Simulation summary

Within transition-state theory on r2SCAN+rVV10 (no better than guessing on published processes), the initial uptake of bis(tert-butylimido)bis(dimethylamido)molybdenum after the inhibitor butanal (100 Pa; a layer with a one-molecule gap in each cell wherever it stays) on bare TiN(100) vs. a-Al₂O₃, σ(OH) = 7.2 nm⁻² (precursor at 10 Pa) (remark: this method missed its lab check on sticking probabilities; first steps on ideal surfaces, not a film's selectivity; one patch of a glass that a learned potential made; the slab has a lower form; this approach missed its lab check on selectivity; uptake on Al2O3 is rough; uptake on TiN(100) is rough) is found to have a decades of uptake selectivity, TiN(100) over Al₂O₃, at 150 °C of -27.3.
gaseous OsF2 (name: osmium difluoride) was studied in B2GP-PLYP-D3(BJ)//ωB97X-D3(BJ) (remark: the triplet is spin-contaminated, so the true gap may differ much), where its E(triplet) − E(quintet) equals 0.57 eV.
Within B2GP-PLYP-D3(BJ)//ωB97X-D3(BJ), the electron-induced loss of a singly charged iodine cation from gas-phase RhI₃ leaving neutral RhI₂ and 2 free electrons (remark: not checked against measurements; includes a large, rough spin-orbit shift; a ground state's spin is unsure) is found to have a thermochemical threshold at 0 K of 12.54 eV.
Within r²SCAN, an O atom (of a hydroxyl; neighbours Ga at 1.90 Å (which has 4 O), Zn at 2.10 Å (5 O); H at 0.977 Å; 0.98 Å from the defect) at interstitial H (charge -1; as a hydroxyl; nearest metals Ga at 2.3 Å, In at 2.4 Å, In at 2.6 Å, Zn at 2.7 Å and In at 2.7 Å) in non-crystalline In–Ga–Zn oxide with [In]:[Ga]:[Zn] = 4:1:1 (remark: such values missed their lab check; a learned potential made the glass; metals trap two of the electrons, and in HSE06 such forms are almost never as stable as charge +1) is found to have a ¹⁷O NMR quadrupolar coupling parameter C_Q of -5.91 MHz and an electric-field-gradient (EFG) asymmetry η of 0.54.
An O atom (bonded to 3 In and 1 Zn at 1.97 to 2.50 Å) in amorphous In-Zn-O with In:Zn = 1:1 (defect-free, quenched sample 1) was studied in LAK on r2SCAN geometries (remark: such values missed their lab check; a learned potential made the glass), where its ¹⁷O NMR quadrupolar coupling parameter C_Q equals -2.24 MHz.
Within GGA-PBEsol, tetragonal MoSi₂ (molybdenum disilicide) (#139) (C11b structure, in tension along [111], other stresses relaxed) (remark: past the first instability in r2SCAN) is found to have a true stress at 12.5% elongation of 36.3 GPa, a true stress at 15% elongation of 38.6 GPa, a true stress at 17.5% elongation of 39.3 GPa, a true stress at 18.2% elongation of 39.0 GPa, a true stress at 18.8% elongation of 38.9 GPa and a true stress at 19.4% elongation of 38.0 GPa.
a near-interface Ga dangling bond with three N back-bonds at Al₂O₃/Al₀.₂₅Ga₀.₇₅N(0001) (0.9 Å into the Al0.25Ga0.75N from interface 1, the Ga face, (0001), of Al0.25Ga0.75N against Al2O3, total charge 0, reaction: Ga-H + H2O → Ga-OH + H2) was studied in r2SCAN+rVV10 + transition-state theory with a kT/h prefactor (remark: one path at one site in one model; not checked against measurements), where its log₁₀ of the forward reaction rate (s⁻¹) including zero-point energy at 125 °C equals 5.3 and its log₁₀ of the forward reaction rate (s⁻¹) including zero-point energy at 400 °C equals 8.7.
N_O in low-density a-InGaZnO₄ (4.75 g/cm³) (at an O site originally bonded to Ga at 1.82 Å, In at 2.15 Å, In at 2.16 Å, Fermi level at the conduction band minimum, against ½N2 and ½O2) was studied in r²SCAN (remark: a learned potential made the glass; not checked against measurements, and a related check on crystals missed; one site in one model; the holes would rather be in the valence band), where its ΔE_f (charge +1) equals 6.20 eV.